Calculated properties

crystal & symmetry & system & method & remark & surface energy [J/m2] \\
\hline
La3BiO6 (1 0 0) surface & C2/c & - & r2SCAN & - & 0.5 \\
In3PSe2S (1 0 0) surface & Cm & - & r2SCAN+rVV10 & - & 0.6 \\
NaHgGe (0 1 1) surface & P2_1/c & - & LDA & - & 0.5 \\
Pt31WS32 & Imm2 & (101) surface & r2SCAN & - & 1.1 \\
La3MgO (1 1 0) surface & Pm-3m & - & r2SCAN & - & 1.1 \\
Cu2TiAl (1 1 1) surface & Fm-3m & - & r2SCAN & - & 2.1 \\
BiMg2O4 & Fd-3m & (210) surface & r2SCAN & - & 1.1 \\
Hf3Co2Au3 (11-21) surface & P-62m & - & r2SCAN & - & 1.8 \\
CsMgAlF6 (1 0 1) surface & Imma & - & r2SCAN+rVV10 & - & 0.7 \\
spinel CdAl2S4 & Fd-3m & (210) surface & r2SCAN & - & 0.7 \\
CuNbO3F & P-1 & (1-10) surface & r2SCAN+U & - & 0.8 \\
TiReB (30-31) surface & P-62m & - & r2SCAN & - & 3.0 \\
Sc2GeSe & I41/amd & (101) surface & r2SCAN+rVV10 & - & 1.1 \\
Mn3Co4Si (1 1 6) surface & I4/mmm & - & r2SCAN & - & 2.5 \\
LaC2IO6 & C2/c & (110) surface & r2SCAN+rVV10 & may be polar & 0.5 \\
Tl2Cu2GeTe4 (0 0 1) surface & Ibam & - & r2SCAN & perhaps lowered by a distortion & 0.2 \\
PbHfS3 & Pnma & (101) surface & r2SCAN+rVV10 & - & 0.4 \\
CsAu3Si2 (1 0 0) surface & Pmmn & - & r2SCAN & - & 0.6 \\
Mn5Si3-type Y5Si3 (11-22) surface & - & - & r2SCAN & - & 1.2 \\
Sr4CoO6 (01-11) surface & R-3c & spin-restricted & r2SCAN+rVV10 & - & 1.4 \\
La2Cu2Ag (2 1 1) surface & P4/mbm & - & r2SCAN & - & 0.9 \\
cubic BaTiO3 & Pm-3m & (211) surface & r2SCAN & may be polar & 2.2 \\
Zr4GaC2 (0 0 1) surface & Cmcm & - & PBEsol & - & 2.0 \\
SrMg6Al2 & P4/mmm & (113) surface & r2SCAN+rVV10 & - & 0.9 \\